Simulation summary

rev-vdW-DF2 run on H2 on Al3Ti(110) with Al termination and an H precoverage of 21.4 per nm², 1.4 nm² cell finished: H–H bond distance in the adsorbate = 0.75 Å
rev-vdW-DF2 run on H2 adsorbed on Ru/Si-terminated CsCl-type RuSi(110) precovered with 14.4 Si per nm², 0.97 nm² cell finished: H–H bond distance in the adsorbate = 0.75 Å